Computed values

* gaseous GeCl(OH)2, name: chlorodihydroxogermanium: ωB97M-V//ωB97X-D3(BJ) Ge 4s component of the MO hosting the attached electron after geometry relaxation of the anion 29 %, Ge 4p component of the MO hosting the attached electron after geometry relaxation of the anion 26 %, O 2p component of the MO hosting the attached electron after geometry relaxation of the anion 22 %, Cl 3p component of the MO hosting the attached electron after geometry relaxation of the anion 17 %, rms radius of the anion orbital holding the extra electron after geometry relaxation 1.9 Å
* gaseous GeF3(NH2), name: aminotrifluorogermane: ωB97M-V//ωB97X-D3(BJ) Ge 4s component of the MO hosting the attached electron after geometry relaxation of the anion 32 %, F 2p component of the MO hosting the attached electron after geometry relaxation of the anion 27 %, Ge 4p component of the MO hosting the attached electron after geometry relaxation of the anion 27 %, fraction of the relaxed anion's excess-electron orbital outside the occupied free-atom shells 5 %, rms radius of the anion orbital holding the extra electron after geometry relaxation 1.7 Å
* gaseous GeF3Cl, name: chlorotrifluorogermane: ωB97M-V//ωB97X-D3(BJ) Ge 4s component of the MO hosting the attached electron after geometry relaxation of the anion 36 %, Cl 3p component of the MO hosting the attached electron after geometry relaxation of the anion 25 %, F 2p component of the MO hosting the attached electron after geometry relaxation of the anion 19 %, Ge 4p component of the MO hosting the attached electron after geometry relaxation of the anion 14 %, fraction of the relaxed anion's excess-electron orbital outside the occupied free-atom shells 4 %, rms radius of the anion orbital holding the extra electron after geometry relaxation 1.9 Å
* gaseous GeF2(OH)2, name: difluorodihydroxygermane: ωB97M-V//ωB97X-D3(BJ) Ge 4s component of the MO hosting the attached electron after geometry relaxation of the anion 32 %, Ge 4p component of the MO hosting the attached electron after geometry relaxation of the anion 24 %, F 2p component of the MO hosting the attached electron after geometry relaxation of the anion 20 %, O 2p component of the MO hosting the attached electron after geometry relaxation of the anion 14 %, fraction of the relaxed anion's excess-electron orbital outside the occupied free-atom shells 6 %, rms radius of the anion orbital holding the extra electron after geometry relaxation 1.8 Å